* a 5-layer stack of H-MoTe2 in AbA BcB AbA BcB AbA stacking, sites lettered from the bottom, anions in capitals: r2SCAN+rVV10 (remark: not checked against measurements) V_5 − V_4 (mean electrostatic potential at each layer's atoms, layers numbered from the bottom) 41.8 mV, interlayer electron transfer from layer 4 up to layer 5 -1.43 ×10¹² cm⁻²
* 5-layer stack of WS2 in AbA BaB CbC BaB AbA stacking, registry given bottom first, anions in caps: r2SCAN+rVV10 (remark: not checked against measurements) V_5 − V_4 (mean electrostatic potential at each layer's atoms, layers numbered from the bottom) -7.5 mV, interlayer electron transfer from layer 4 up to layer 5 0.05 ×10¹² cm⁻²
* a 5-layer stack of MoS2 in AbA CaC AbA CaC AcA stacking, sites lettered from the bottom, anions in capitals: r2SCAN+rVV10 (remark: not checked against measurements) V_5 − V_4 (mean electrostatic potential at each layer's atoms, layers numbered from the bottom) -7.7 mV, interlayer electron transfer from layer 4 up to layer 5 0.10 ×10¹² cm⁻²
* a 5-layer stack of WSe2 in AbA BcB CaC AcA CaC stacking, sites lettered from the bottom, anions in capitals: r2SCAN+rVV10 (remark: not checked against measurements) V_5 − V_4 (mean electrostatic potential at each layer's atoms, layers numbered from the bottom) -7.3 mV, interlayer electron transfer from layer 4 up to layer 5 0.10 ×10¹² cm⁻²
* 5-layer stack of BN in Ab Ca Bc Ca Ab stacking, registry given bottom first, anions in caps: r2SCAN+rVV10 (remark: not checked against measurements) V_5 − V_4 (mean electrostatic potential at each layer's atoms, layers numbered from the bottom) 93.9 mV, interlayer electron transfer from layer 4 up to layer 5 -2.94 ×10¹² cm⁻²